{"formula": "amorphous Ga2O3", "case": "Ga atom (with a share of the trapped electrons; neighbours O at 1.91, 1.95 and 2.01 Å; nearest metal Ga at 2.45 Å; 1.63 Å from the defect) at an O vacancy with one H 2.5 Å away (charge -1; as H on metal; the missing O was bonded to 3 Ga; the metals nearest to the vacant site are Ga at 1.1 Å, Ga at 1.6 Å, Ga at 2.5 Å, Ga at 3.1 Å and Ga at 3.4 Å)", "xc": "r2SCAN meta-GGA", "remark": "a learned potential made the glass; metals trap two of the electrons", "defect-induced increase in the s-electron population of the atom's sphere": 0.13}